Calculated properties

With r2SCAN meta-GGA, we obtain for Sc2NiAs (Pmmn) a B0 of 88 GPa.
Calculations on Be2Si2C3 (I-4m2) with r2SCAN meta-GGA yield a formation energy from the elements of -0.3 eV/atom.
With r2SCAN meta-GGA, we obtain for Rb2BaAu4 (Immm) a density of 7.98 g/cm³, an E_hull (compound itself excluded from the hull) of 44 meV/atom, an atomization energy per atom of 2.95 eV/atom and an electronic DOS g(EF) of 0.39 per eV per atom.
With r2SCAN meta-GGA, we obtain for Mn2ThU7N16 (Amm2) an average volume per atom of 12 Å³/atom.
With the study of doping limits (r2SCAN+rVV10, against HSE06's band edges), we obtain for LaLuSe3 (Pnma) an n-type dopability limit below the conduction-band minimum (CBM) of -0.66 eV and a p-type doping limit above the VBM of -0.41 eV.
Calculations on the (113) surface of HfZrRu4Si2 (P4/mmm) with r2SCAN meta-GGA yield a specific surface energy of 2.5 J/m^2.
With r2SCAN meta-GGA, we obtain for the (130) Nb4O5 surface (I4/m) a vacuum work function of 3.0 eV.
With rev-vdW-DF2, we obtain for AgZn8Sb16F63 (Cm) a magnetic moment per atom of 0.0 μB per atom.
Calculations on the (010) ordered Sr0.5Ca0.5CO3 surface (Pmc2_1) with r2SCAN meta-GGA yield a specific surface energy of 0.8 J/m^2.
Calculations on a neutral In vacancy in HgIn2Se4 (Fd-3m) (In-rich) with r2SCAN+rVV10 yield a formation energy of 4.1 eV.
Calculations on TaV26N27 (P-6m2) with r2SCAN meta-GGA yield a formation energy from the elements of -1.4 eV/atom.
With r2SCAN+rVV10, we obtain for Li2Tl3AgIn6Se12 (I-4) a formation energy from the elements of -0.7 eV/atom.
With r2SCAN meta-GGA, we obtain for LiTiCoGe (F-43m) a density of 6.39 g/cm³ and an atomization energy per atom of 4.22 eV/atom.
With r2SCAN+rVV10, we obtain for Zr6ZnSb (Fm-3m) a formation energy from the elements of -0.3 eV/atom.
Calculations on CsSc4N2Te3 (P4/mmm) with r2SCAN meta-GGA yield a density of 4.87 g/cm³, an E_hull (compound itself excluded from the hull) of 263 meV/atom, an atomization energy per atom of 4.78 eV/atom and an electronic DOS g(EF) of 0.31 per eV per atom.
With HSE06 hybrid DFT, we obtain for GdTeBr (Pnma) a computed Eg (direct) of 2.86 eV.
With r2SCAN meta-GGA, we obtain for Ta7Nb3C5P6 (P2/m) a computed bandgap of 0.0 eV.
Calculations on LaPt5 (P6/mmm) with r2SCAN meta-GGA yield a density of 16.51 g/cm³, an E_hull (compound itself excluded from the hull) of -109 meV/atom, an atomization energy per atom of 6.22 eV/atom and an electronic DOS g(EF) of 0.66 per eV per atom.
Calculations on the (001) MgV2O4 surface (I4_1/amd) with r2SCAN meta-GGA (remark: may be polar) yield a specific surface energy of 1.4 J/m^2.
With r2SCAN+rVV10, we obtain for K6In2NHS5 (P1) a formation energy from the elements of -1.1 eV/atom.
Calculations on LaYO2(O2) (Cm) with r2SCAN meta-GGA yield a density of 5.71 g/cm³, an E_hull (compound itself excluded from the hull) of 28 meV/atom and an atomization energy per atom of 6.39 eV/atom.
With HSE06 hybrid DFT, we obtain for B2O3 (Pbcn) a computed Eg (direct) of 10.82 eV.
With r2SCAN meta-GGA, we obtain for Li17Zn15N16 (I-43m) a magnetic moment per atom of 0.0 μB per atom.
With DD-RSH-CAM with spin-orbit coupling, we obtain for Ba3PbSn4O12 (P4mm) a computed bandgap of 3.6 eV.